First-principles data

* ZrSnO4 in Cmmm, at 8 GPa: HISS calculated minimum vertical band gap 5.264 eV
* MgZn4S3Se2 in R3m, +1.2% uniaxial strain along [1-100]: PBEsol total energy per atom referenced to zero strain 0.738 meV per atom, uniaxial tensile stress (negative in compression) 0.939 GPa
* rhombohedral KTlI₂ in R3m, no. 160, +4.5% uniaxial strain along [11-20], other dimensions held: PBEsol ε_s 11
* hexagonal Y₃CuAl₃Sn₂ in P6̄2m, no. 189: HSE06 lowest ω_opt(Γ) (< 0 if imaginary) 90.68 cm^-1
* orthorhombic Mg₂GaPN₄ in Pmn2₁, no. 31: r²SCAN+D3(BJ) CBM effective mass 0.32 mₑ
* NaBaTi2O6 in P4/mmm: PBEsol electronic density of states near the Fermi level (within about 0.2 eV) 0.506 states/eV per atom, Hill shear modulus 99.11 GPa, Young's modulus (Voigt–Reuss–Hill average) 248.7 GPa, elastic tensor component C11 299.9 GPa, elastic tensor component C12 118.2 GPa, elastic tensor component C13 90.96 GPa
* YTaAl4 in F-43m: HSE06 (remark: doubtful: it includes the strain energy of another functional's geometry) formation energy -0.4 eV atom⁻¹
* rhombohedral Cd₂Ga₂O₅ in R3m, no. 160, on the lattice of Cd2In2O5: r2SCAN lowest ω_opt(Γ) (< 0 if imaginary) -145.2 cm^-1
* monoclinic BaSrHf₃S₈ in Cm, no. 8: LDA (remark: doubtful) harmonic average of the effective mass of holes over crystal directions 1.522 mₑ
* cubic Cs₃SeO₄H in P4̄3m, no. 215: r2SCAN a 6.112 Å, density ρ 3.948 g cm⁻³, average nearest-neighbor distance 2.276 Å
* Heusler FeCo₂Ge in Fm3̄m, no. 225, -1.2% uniaxial strain along [110]: r2SCAN lowest ω_opt(Γ) (< 0 if imaginary) 213.9 cm^-1
* cubic NbCoSi in F4̄3m, no. 216: HSE06 calculated minimum vertical band gap 1.908 eV, harmonic average of the effective mass of holes over crystal directions 0.547 mₑ, Hill shear modulus 123.7 GPa, Young's modulus (Voigt–Reuss–Hill average) 311.8 GPa, elastic tensor component C11 385.2 GPa, elastic tensor component C12 132.9 GPa
* Ba2Ga3Si in P6/mmm, -1% biaxial strain in the (11-20) plane: LDA electronic density of states near the Fermi level (within about 0.4 eV) 0.485 states/eV per atom
* trigonal SbSe in P3̄m1, no. 164: rVV10 (remark: without LO-TO splitting) highest-frequency Γ mode without LO–TO splitting 185 cm^-1
* Ga2GeTe in I-42d, +3% biaxial strain in the (001) plane, other dimensions held: r2SCAN average nearest-neighbor distance 2.563 Å, minimum first-shell coordination distance d_min of Ga 2.482 Å, longest Ga–X distance (X = first-shell neighbor) 2.806 Å
* monoclinic Mg₂CdSc₆In₃ in C2/m, no. 12, +2.4% biaxial strain in the (100) plane, other dimensions held: PBEsol electronic density of states near the Fermi level (within about 0.4 eV) 0.923 states/eV per atom, total energy per atom referenced to zero strain 11.93 meV per atom, mean in-plane stress σ_∥ (positive = tensile) 3.421 GPa
* trigonal CaSn₂ in P3̄m1, no. 164, +4.5% uniaxial strain along [11-20]: HSE06 calculated E_g 0.0 eV
* orthorhombic YSc₂InN₄ in Pmmm, no. 47: sX-LDA calculated E_g 1.5 eV
* monoclinic HfTe₃ (hafnium tritelluride) in P2₁/m, no. 11: rVV10 average volume per atom 30 Å^3/atom
* Hf2Pt2ZnHg in C2/m, +1.6% biaxial strain in the (001) plane: HSE06 calculated E_g 0.0 eV
* tetragonal ordered In₀.₅Al₀.₅P in I4̄2d, no. 122, +3% biaxial strain in the (001) plane, other dimensions held: HISS+SOC (remark: without LO-TO splitting) highest-frequency Γ mode without LO–TO splitting 414 cm^-1
* orthorhombic NbW₂Si₆ in C222, no. 21: PBEsol ρ(300 K) 33 micro-ohm cm
* CaAgCu4 in F-43m: vdW-DF2 (remark: doubtful: it includes the strain energy of another functional's geometry) formation energy -0.2 eV atom⁻¹
* monoclinic Zr₃Nb₃C₄ in C2, no. 5: r2SCAN density ρ 7.043 g cm⁻³, average nearest-neighbor distance 2.226 Å, a 9.744 Å, b-axis length 5.620 Å, cell length c 6.109 Å, angle β between the conventional lattice vectors a and c 122.2 degrees